First-principles data

formula  space group  system  method  remark  result
amorphous Si2N2O with 1.7 NH2, 3.4 OH and 3.4 NH per nm²  -  reaction PH2(tBu) → C4H10P* + H* (by P-H scission, with the H going to the surface's N or O, opening one of the surface's Si-N bonds; PH2(tBu) = (tert-butyl)phosphine), 1.18 nm² cell, gas at 10 Pa  transition-state theory on rev-vdW-DF2//r2SCAN+rVV10  this method missed its lab check on sticking probabilities; its edge-sharing tetrahedra may be unusually reactive; one patch of a glass that a learned potential made; the product can fall back, so it assumes a further step that takes 1 s; the slab has a lower form  log10 of the net rate per site in s⁻¹ at 150 °C, ignoring competing reactions -17.6; log10 of the net rate per site in s⁻¹ at 250 °C, ignoring competing reactions -14.3; log10 of the net rate per site in s⁻¹ at 350 °C, ignoring competing reactions -12.3; log10 of the net rate per site in s⁻¹ at 450 °C, ignoring competing reactions -12.1
a-InZnO (In:Zn = 1:5)  -  In atom (bonded to 4 O; to 5 O without the defect; 2.10 Å from the defect) at an O vacancy holding two H (charge +2; as one H on metal and a hydroxyl; the missing O was bonded to 3 In; nearest metals In at 2.1 Å, In at 2.2 Å, In at 2.9 Å, Zn at 3.5 Å and In at 3.6 Å)  r²SCAN  such values missed their lab check, which had only other elements; a learned potential made the glass  C_Q (e²qQ/h) of ¹¹⁵In -426 MHz; η$_Q$ 0.85
tellurantimony (Sb$_2$Te$_3$)  -  fluorine interstitial  HSE06 + a hydrogenic model with r2SCAN's band mass  an unsure finite-size correction; a lower state may be missing; spin-orbit coupling matters here, and is left out; this method missed its lab check  trap level E$_t$ − E$_v$ (0/-) 0.00 eV; trap depth E$_c$ − E$_t$ (0/-) 0.43 eV
α-GaN  -  pair made of a nitrogen-site vacancy and a substitutional iron impurity at the gallium site, charge +3, spin 5/2, about C3v symmetry, nucleus: N with 4 Ga at 1.99 to 2.08 Å and 1 Fe at 2.33 Å, 2.33 Å from the atom with the most spin  HSE  -  ¹⁴N A-tensor eigenvalue of smallest magnitude 4.16 MHz; ¹⁴N A-tensor eigenvalue of intermediate magnitude 4.16 MHz; largest-magnitude principal component of the nitrogen-14 hyperfine interaction 7.48 MHz; core spin-polarisation contribution to the ¹⁴N Fermi contact term -1.22 MHz
asymmetric 73° grain boundary (-1 0 4)/(2 0 1) in D022 Al3Ti  -  -  r2SCAN + Landauer transport  this method missed its lab check on pure metals' clean boundaries; a form of nearly equal energy has another resistance  RA product 2.13 fΩ m²; mean electron reflectivity seen from the ($\bar{1}$ 0 4) grain 51.6 %; mean electron reflectivity seen from the (2 0 1) grain 54.7 %; area-normalized Landauer conductance 0.2496 ×10¹⁵ S/m²
aqueous [Si(C2H4NO2)(OH)3]  -  trigonal bipyramidal, singlet, ligand bound by 1 amine N and 1 carboxyl O; ligand, in any protonation state: glycinate  B3LYP-D4/C-PCM with no outer waters  -  Si–O(carboxyl) bond length 1.748 Å; r(Si–N_amine) 2.018 Å; shortest Si–OH bond length 1.661 Å; longest Si–OH bond length 1.697 Å
Cu(111) (clean surface)  -  tetrakis(dimethylamido)hafnium adsorbed on a full inhibitor layer of 1-octanethiol (bound by OctSH → C8H17S* + ½ H2; 6.1 per nm²), less one molecule per cell,, 1.48 nm² cell  r2SCAN+rVV10  not checked against measurements  energy change on adsorption of the intact molecule (negative if bound) -0.61 eV
interstitial H in non-crystalline In-Zn oxide of metal ratio In:Zn = 2:1  -  168-atom sample no. 4  HSE06 + transition-state theory with r2SCAN prefactors  a learned potential made the glass; the activation energy is too high, to judge by measurements  lg(D / cm² s⁻¹) at 100 °C for q = +1 -19.6; lg(D / cm² s⁻¹) at 200 °C for q = +1 -15.8; lg(D / cm² s⁻¹) at 300 °C for q = +1 -13.3; lg(D / cm² s⁻¹) at 400 °C for q = +1 -11.5
TiSi$_2$  Fddd  palladium interstitial  PBEsol on r2SCAN geometries  not checked against measurements  solution energy of Pd relative to bulk Pd 2.17 eV
*WO$_2$Cl$_2$ + *SiCl$_3$ → *WO$_2$Cl + *SiCl$_4$ on Si-terminated tetragonal-phase WSi$_2$(112)  -  -  r2SCAN+rVV10//rev-vdW-DF2  this method puts whole depositions too far uphill  ΔE$_r$ (each adsorbed species calculated separately) 0.61 eV
amorphous InGaZnO$_4$ (a-InGaZnO$_4$)  -  O atom (neighbours Zn at 1.94 Å (which has 4 O), Zn at 1.95 Å (4 O), In at 2.11 Å (5 O), Zn at 2.33 Å (5 O)), defect-free, quenched sample 1, 1 eV broadening, energy scale calibrated to ZnO's measured peak  r2SCAN with a full core hole  not checked against measurements; a learned potential made the glass  maximum cross-section σ$_{max}$ of the 1st of 2 O K-edge absorption peaks 1.11 Mb; absolute height of the 2nd of 2 peaks in the oxygen K-edge absorption spectrum 0.46 Mb
wurtzite Al0.75Sc0.25N with Y on 8.33% of the cation sites  -  (0001) film at -1% biaxial strain, one quasi-random Al32Sc12Y4N48 cell  DFT-LDA  not checked against measurements  static dielectric tensor component ε$_{11}$ = ε$_{22}$ at constant strain (3 ∥ c) 9.99; static relative permittivity ε$_r$ along c at constant strain 13.31
Mo(110) with half a monolayer of O adsorbed at three-fold hollows in a (2×1) pattern  -  surface Mo atom (bonded to H, 2 O and 10 Mo; 1.1 Å below the adsorbate-free surface's top heavy atom) beside reacted B2H6 (split into B2H5 (on Mo and O) and H (on Mo)), coverage 0.89 per nm²  r2SCAN ΔSCF on r2SCAN+rVV10 geometries  its lab check passed, but had no case like this; other products may be lower  Mo 3d5/2 binding energy (referenced to the Fermi level, calibrated to one measured line) 228.31 eV; Mo 3d5/2 core-level shift with respect to the substrate line 0.42 eV; Mo 3d5/2 initial-state shift vs. the substrate line 0.51 eV; Mo 3d5/2 final-state shift vs. the substrate line -0.09 eV
the reaction CCC* → C2* + C* on Al-terminated θ-CuAl2(001)  -  -  RPBE//rev-vdW-DF2  not checked against measurements; the surface itself rearranges  ΔE$_r$ (each adsorbed species calculated separately) 0.15 eV
amorphous indium gallium zinc oxide with an atomic ratio of In:Ga:Zn = 2:3:1  -  O atom (bonded to 1 In, 1 Ga and 2 Zn; to 1 In, 1 Ga and 1 Zn without the defect; 2.86 Å from the defect) at interstitial H (charge -1; as a hydroxyl; nearest metals Zn at 2.4 Å, In at 2.5 Å, In at 2.5 Å, In at 2.6 Å and In at 2.9 Å)  r²SCAN  such values missed their lab check; a learned potential made the glass; metals trap two of the electrons, and in HSE06 such forms are almost never as stable as charge +1; includes a lasting rearrangement of the glass  C_Q(¹⁷O) -3.62 MHz; η$_Q$ 0.54
S/Ir(100)  -  1.7 S atoms/nm², most stable site  rev-vdW-DF2  the real surface reconstructs, unlike this one  lowest of the three S normal-mode frequencies in a rigid host 199 cm⁻¹; vibrational wavenumber of S in the frozen host (intermediate mode of three) 200 cm⁻¹; largest of the three sulfur vibration frequencies in the rigid-lattice approximation 307 cm⁻¹
gas-phase dissociative ionization e⁻ + AlMe(SMe) → Al(SMe)⁺ + CH3 + 2 e⁻  -  -  CCSD(T)//ωB97X-D3(BJ)  not checked against measurements  thermochemical threshold at 0 K 9.98 eV
W_4 cluster on clean Si-Co-Si-trilayer-terminated CoSi$_2$(111)  -  lowest heaped or upright form  r2SCAN+rVV10  -  minimum W-W interatomic distance in the cluster 2.47 Å; d$_{min}$(Si_surf) 2.48 Å; Bader charge transfer from the cluster to the support (positive when the cluster loses electrons) 1.47 e; sum of the Hirshfeld spin moments of the cluster atoms 0.0 μ_B; adhesion energy from a single-point free-cluster reference at the supported geometry (positive if bound) 17.37 eV
isolated system of one neutral ruthenium atom and one neutral silver atom  -  lowest electronic state found, classical scattering by the repulsive part of the potential, by centre-of-mass energy  scalar-relativistic r2SCAN  not checked against measurements  momentum-transfer cross section at 100 eV 4.88 Å²; momentum-transfer cross section at 300 eV 3.14 Å²; momentum-transfer cross section at 1000 eV 1.82 Å²; momentum-transfer cross section at 3000 eV 1.00 Å²
MgO  Fm$\bar{3}$m  substitutional niobium impurity at the magnesium site  HSE  -  highest stable charge state 3 e; minimum stable charge state 0.00 e
reaction Ni(acac)2* → Ni(CH3C(O)CC(CH3)O)(acac)* + H* on Al/Ni-terminated NiAl(110) precovered with 1.8 acac per nm²  -  1.64 nm² cell, acac: acetylacetonate  rev-vdW-DF2  -  TS C···H distance (bond cleavage) 1.61 Å; absolute value of the transition-state imaginary frequency, frozen slab 875 cm⁻¹; net atomic Bader charges summed over the adsorbate in the transition state -1.86 e; zero-point energy correction to the forward activation energy -0.17 eV
TiN(111), with a full layer of O in the places of the next N, and H on one O in three  -  reaction Ru(tmm)(CO)3 → Ru(tmm)(CO)2* + CO (Ru(tmm)(CO)3 = tricarbonyl(trimethylenemethane)ruthenium) at a full inhibitor layer of trimethoxy(propyl)silane (bound by Si(nPr)(OMe)3 + H* → SiC5H13O2* + CH4O; 1.8 per nm²), 1.62 nm² cell, gas at 10 Pa  transition-state theory on r2SCAN+rVV10  not checked against measurements; from a constrained structure, not a true saddle; with estimated vibrations  log10(A / s⁻¹) for the reaction from the adsorbed state at 250 °C 13.3; log10(k/s⁻¹) from the adsorbed state at 250 °C -7.3
otherwise adsorbate-free AlN(10$\bar{1}$0) surface  -  reaction NH3(g) + H* → NH2* + H2(g) (exchange with a surface group; the molecule's H atom bonds to the surface group's H atom, and the rest of the molecule stays on the surface) at a surface Al atom, 1.23 nm² cell  HSE06-D3(BJ)//r2SCAN+rVV10  not checked against measurements  adsorption energy prior to reaction, negative for binding -2.12 eV; reaction energy ΔE, separated reactants → separated products -0.71 eV; product-complex energy relative to the separated reactants (products adsorbed, not yet desorbed) -1.03 eV; desorption energy E$_{des}$ (gaseous product) 0.32 eV
aqueous conversion of [Sr(C2H3O2)(H2O)8]⁺ (capped square antiprismatic, singlet, ligand bound by 1 carboxyl O) to [Sr(C2H3O2)(H2O)7]⁺ (dodecahedral, singlet, ligand bound by 1 carboxyl O)  -  balanced by liquid water; ligand, in any protonation state: acetate  ωB97M-V/SMD//B3LYP-D4 with no outer waters  not checked against measurements  ΔG° at 25 °C -4.8 kJ mol⁻¹